{"compound": "NaBO2", "space_group": "I-42d", "method": "PET-MAD-S 1.6 (machine-learned potential)", "Voigt–Reuss–Hill shear modulus [GPa]": 94.79, "Young's modulus E in the Hill approximation [GPa]": 236.9, "C11 [GPa]": 337.7, "C12 [GPa]": 74.98, "C13 [GPa]": 109.5, "C33 [GPa]": 192.2}
{"compound": "Ag2HgGeS2Se2", "space_group": "#5", "method": "PBEsol", "Voigt–Reuss–Hill shear modulus [GPa]": 15.56, "Young's modulus E in the Hill approximation [GPa]": 42.52, "Hill-averaged Poisson ratio": 0.366, "longitudinal wave velocity of the polycrystalline aggregate [km/s]": 3.457, "transverse sound velocity vt of the polycrystalline aggregate [km/s]": 1.589, "Debye temperature (elastic) [K]": 185.0}
{"compound": "In3Al2GaSb6", "space_group": "#157", "method": "PET-MAD-S 1.6 (machine-learned potential)", "Voigt–Reuss–Hill shear modulus [GPa]": 23.27, "Young's modulus E in the Hill approximation [GPa]": 59.70, "Γ-point frequency of the computational cell's topmost phonon branch [1/cm]": 302.3, "mixing energy relative to InGaSb2 and InAlSb2 in the P3m1 structure [meV/atom]": 2.072, "Hill-averaged Poisson ratio": 0.283, "calculated Vickers hardness (empirical relation) [GPa]": 3.513}
{"compound": "HfZrSn2O8", "space_group": "#5", "method": "SevenNet-l3i5 (machine-learned potential)", "Voigt–Reuss–Hill shear modulus [GPa]": 68.16, "Young's modulus E in the Hill approximation [GPa]": 179.1, "Γ-point frequency of the computational cell's topmost phonon branch [1/cm]": 687.2, "mixing energy relative to ZrSnO4 and HfSnO4 in the C2/c structure [meV/atom]": 0.489, "Hill-averaged Poisson ratio": 0.314, "longitudinal wave velocity of the polycrystalline aggregate [km/s]": 5.812}
{"compound": "Bi4SOSe2Cl4", "space_group": "#8", "method": "MACE-MPA-0+D3(BJ) (machine-learned potential)", "remark": "doubtful: it relaxed to a cell whose proportions differ from the given one's by over 8%", "Voigt–Reuss–Hill shear modulus [GPa]": 10.14, "Young's modulus E in the Hill approximation [GPa]": 26.97, "Γ-point frequency of the computational cell's topmost phonon branch [1/cm]": 426.5, "mixing energy relative to Bi2SSeCl2 and Bi2OSeCl2 in the P3m1 structure [meV/atom]": 7.619, "Hill-averaged Poisson ratio": 0.330}
{"compound": "Ga8PAs6Sb", "space_group": "#160", "method": "PBEsol", "Voigt–Reuss–Hill shear modulus [GPa]": 40.61, "Young's modulus E in the Hill approximation [GPa]": 101.4, "C11 [GPa]": 127.2, "C12 [GPa]": 41.31, "C13 [GPa]": 32.77, "C33 [GPa]": 137.8}
{"compound": "ScZrAuZn", "space_group": "#99", "method": "MACE-MPA-0 (machine-learned potential)", "Voigt–Reuss–Hill shear modulus [GPa]": 36.60, "Young's modulus E in the Hill approximation [GPa]": 96.78, "C11 [GPa]": 115.6, "C12 [GPa]": 72.88, "C13 [GPa]": 81.04, "C33 [GPa]": 115.9}
{"compound": "Nb2V2CN3", "space_group": "#10", "method": "SevenNet-0 (machine-learned potential)", "Voigt–Reuss–Hill shear modulus [GPa]": 46.90, "Young's modulus E in the Hill approximation [GPa]": 133.4, "Hill-averaged Poisson ratio": 0.422, "longitudinal wave velocity of the polycrystalline aggregate [km/s]": 6.992, "transverse sound velocity vt of the polycrystalline aggregate [km/s]": 2.567, "Debye temperature (elastic) [K]": 403.2}
{"compound": "CaMgSi", "space_group": "P4/nmm", "method": "PET-OMAD-S (machine-learned potential)", "Voigt–Reuss–Hill shear modulus [GPa]": 37.76, "Young's modulus E in the Hill approximation [GPa]": 89.99, "C11 [GPa]": 106.3, "C12 [GPa]": 9.75, "C13 [GPa]": 28.44, "C33 [GPa]": 91.96}
{"compound": "Rb2KNbO4", "space_group": "#121", "method": "SevenNet-l3i5+D3(BJ) (machine-learned potential)", "Voigt–Reuss–Hill shear modulus [GPa]": 8.99, "Young's modulus E in the Hill approximation [GPa]": 24.82, "C11 [GPa]": 41.82, "C12 [GPa]": 28.79, "C13 [GPa]": 29.54, "C33 [GPa]": 56.56}
{"compound": "Mg2YCo2", "space_group": "#139", "method": "PET-OMat-S (machine-learned potential)", "Voigt–Reuss–Hill shear modulus [GPa]": 27.69, "Young's modulus E in the Hill approximation [GPa]": 73.64, "C11 [GPa]": 98.13, "C12 [GPa]": 68.00, "C13 [GPa]": 50.38, "C33 [GPa]": 114.4}
{"compound": "KSnAlF6", "space_group": "#1", "method": "PBEsol", "Voigt–Reuss–Hill shear modulus [GPa]": 13.60, "Young's modulus E in the Hill approximation [GPa]": 33.49, "Hill-averaged Poisson ratio": 0.231, "longitudinal wave velocity of the polycrystalline aggregate [km/s]": 3.219, "transverse sound velocity vt of the polycrystalline aggregate [km/s]": 1.904}